First-principles data

HSE predicts that a threefold-coordinated N with a dangling bond (bonded to three Ga) near Si$_{3}$N$_{4}$/GaN interfaces on polar GaN faces (0.8 Å into the GaN from interface 2, the N face, (000-1), of GaN against Si3N4, total charge +1, reaction: N-H + H on an anion → bare N + H2) (remark: one path at one site in one model; the end is hardly a minimum; a lower spin state wasn't relaxed; not checked against measurements) has a ΔE of the final state (reference: dangling bond alone at q = 0, free H2, one hole at the GaN VBM) of -0.08 eV.